At the DFT-PBEsol level, ordered Mo0.5W0.5N (P-6m2) (lattice fixed to that of CrWN2) shows a mean density of states in a window of roughly ±0.2 eV centred on E_F of 0.440 states/eV per atom and a mean magnitude of the group velocity on the Fermi surface of 7.264 10⁵ m/s.

At the rVV10 level, Ba3Al2In2 (Immm) shows a mean density of states in a window of roughly ±0.2 eV centred on E_F of 1.091 states/eV per atom.

At the DFT-PBEsol level, CoNiSi2 (Pmc21) shows a mean density of states in a window of roughly ±0.2 eV centred on E_F of 0.349 states/eV per atom.

According to DFT-PBEsol, ordered MnS0.5Se0.5 (P-6m2) (uniaxial [1-100] strain of +2%, laterally clamped) (remark: doubtful) has a mean density of states in a window of roughly ±0.2 eV centred on E_F of 0.180 states/eV per atom and a mean magnitude of the group velocity on the Fermi surface of 3.091 10⁵ m/s.

According to r2SCAN+D3(BJ), Ga3N2As (Imm2) ([100]–[010] shear strain: +6.75%) has a mean density of states in a window of roughly ±0.2 eV centred on E_F of 0.029 states/eV per atom.

According to WC, PdFe (R-3m) has a mean density of states in a window of roughly ±0.2 eV centred on E_F of 0.820 states/eV per atom, a mean magnitude of the group velocity on the Fermi surface of 4.012 10⁵ m/s, a spin polarisation of the electronic states near the Fermi level of -66.16 % and a largest local magnetic moment (spin contribution) of 2.861 Bohr magnetons. When PdFe (P4/mmm) is measured, the ordered moment is 2.9 μB (for Fe, neutron diffraction).

At the DFT (LDA) level, zirconium mononitride (Fm-3m) (lattice fixed to that of TiN) shows a mean density of states in a window of roughly ±0.2 eV centred on E_F of 0.256 states/eV per atom and a mean magnitude of the group velocity on the Fermi surface of 12.30 10⁵ m/s.

According to WC, Pt2GeNi (Pmn21) has a mean density of states in a window of roughly ±0.2 eV centred on E_F of 0.750 states/eV per atom.

At the DFT-PBEsol level, Ni3Cu3In2 (R-3m) shows a mean density of states in a window of roughly ±0.2 eV centred on E_F of 0.545 states/eV per atom.

At the DFT (LDA) level, CuAuSn8 (C222) shows a mean density of states in a window of roughly ±0.2 eV centred on E_F of 0.445 states/eV per atom.

According to LDA (VWN)+SOC, a sheet of NbSSe (+1.5% biaxial strain in its plane) has a mean density of states in a window of roughly ±0.2 eV centred on E_F of 0.925 states/eV per atom.

According to DFT-PBEsol, zirconium monosulfide (P63/mmc) (remark: doubtful) has a mean density of states in a window of roughly ±0.2 eV centred on E_F of 0.360 states/eV per atom and a mean magnitude of the group velocity on the Fermi surface of 4.451 10⁵ m/s.

At the DFT-PBE level, Co4NiAl5 (P4/m) ((001) biaxial strain, ε_∥ = -3.6%, ε_⊥ = 0) shows a mean density of states in a window of roughly ±0.2 eV centred on E_F of 0.523 states/eV per atom, a spin polarisation of the electronic states near the Fermi level of 24.26 %, a largest local magnetic moment (spin contribution) of 0.210 Bohr magnetons, an E(ε) − E(0) of 39.63 meV/atom and an average of the two in-plane principal stresses (tension taken as positive) of -16.09 GPa.

At the DFT-PBE level, TaMo3As4 (P-6m2) (uniaxial strain ∥ [0001]: +2%) shows a mean density of states in a window of roughly ±0.2 eV centred on E_F of 0.404 states/eV per atom, an E(ε) − E(0) of 5.074 meV/atom and a uniaxial tensile stress (negative in compression) of 4.905 GPa.

According to TPSS, anti-NiAs-type niobium mononitride (biaxially strained by +0.8% in the (0001) plane) has a mean density of states in a window of roughly ±0.2 eV centred on E_F of 0.197 states/eV per atom and a mean magnitude of the group velocity on the Fermi surface of 4.780 10⁵ m/s.

At the DFT-PBEsol level, TiPdGe (P-62m) (-3% biaxial strain in the (0001) plane) shows a mean density of states in a window of roughly ±0.2 eV centred on E_F of 0.580 states/eV per atom, an E(ε) − E(0) of 20.00 meV/atom and an average of the two in-plane principal stresses (tension taken as positive) of -7.521 GPa.

At the DFT-r2SCAN level, face-centered cubic palladium ((110) biaxial strain, ε_∥ = -3%, ε_⊥ = 0) shows a mean density of states in a window of roughly ±0.2 eV centred on E_F of 1.903 states/eV per atom, a mean magnitude of the group velocity on the Fermi surface of 3.160 10⁵ m/s, an E(ε) − E(0) of 37.52 meV/atom and an average of the two in-plane principal stresses (tension taken as positive) of -14.61 GPa.

According to PW91, beta-brass (CuZn) (Pm-3m) has a mean density of states in a window of roughly ±0.2 eV centred on E_F of 0.243 states/eV per atom and a mean magnitude of the group velocity on the Fermi surface of 13.74 10⁵ m/s.

According to DFT-PBEsol, Ag2Cu3 (R-3m) ([1-100]–[0001] shear strain: +3.38%) has a mean density of states in a window of roughly ±0.2 eV centred on E_F of 0.284 states/eV per atom, an E(ε) − E(0) of 1.773 meV/atom and a shear stress τ of 1.134 GPa.

At the DFT-PBE level, RuNi (P4/mmm) (lattice fixed to that of RuIr) shows a mean density of states in a window of roughly ±0.2 eV centred on E_F of 1.696 states/eV per atom, a mean magnitude of the group velocity on the Fermi surface of 3.160 10⁵ m/s and a largest local magnetic moment (spin contribution) of 0.000 Bohr magnetons.

At the r2SCAN+D3(BJ) level, Ag4Cu3Al (Pmm2) shows a mean density of states in a window of roughly ±0.2 eV centred on E_F of 0.271 states/eV per atom.

According to DFT-PBE, ordered Sn0.5Si0.5C4 (Cm) has a mean density of states in a window of roughly ±0.2 eV centred on E_F of 0.051 states/eV per atom.

At the TPSS level, W3HfSi5 (Cm) shows a mean density of states in a window of roughly ±0.2 eV centred on E_F of 0.370 states/eV per atom.

At the DFT-PBEsol level, HfAg5Sn2 (Pmm2) ((100) biaxial strain, ε_∥ = +2%, ε_⊥ = 0) shows a mean density of states in a window of roughly ±0.2 eV centred on E_F of 0.434 states/eV per atom, an E(ε) − E(0) of 9.967 meV/atom and an average of the two in-plane principal stresses (tension taken as positive) of 4.032 GPa.